Computed values

| Formula | Case | Method | Remark | Result |
|---|---|---|---|---|
| methylated amorphous SiO2 (a model of SiOCH), with 2.8 Si-CH3 and 1.4 OH per nm² | reaction O-H* + Ru(EtCp)(NC4H4) → O-Ru(EtCp)* + pyrrole (Ru(EtCp)(NC4H4) = (ethylcyclopentadienyl)(pyrrolyl)ruthenium) at a full inhibitor layer of bis(dimethylamino)dimethylsilane (bound by SiMe2(NMe2)2 + H* → SiC4H12N* + C2H7N; 0.7 per nm²), 1.45 nm² cell, gas at 10 Pa | transition-state theory on rev-vdW-DF2//r²SCAN+rVV10 | not checked against measurements; from a constrained structure, not a true saddle; one patch of a glass that a learned potential made; the slab may have a lower form; the true top may be higher; with estimated vibrations | log10 of the net rate per site in s⁻¹, ignoring competing reactions (150 °C) -12.9; log10 of the net rate per site in s⁻¹, ignoring competing reactions (250 °C) -9.8; log10 of the net rate per site in s⁻¹, ignoring competing reactions (350 °C) -8.0 |
| HfI₄ on Ir(111) bearing a (2×2) quarter layer of O at fcc sites | coverage 0.98 per nm², intact | r²SCAN+rVV10 | not checked against measurements; partly dissociated, with a bond stretched by over 18%; at best metastable, as a reacted form is lower in r2SCAN+rVV10; a bond of the surface opens | adsorption energy (negative if bound) -4.48 eV |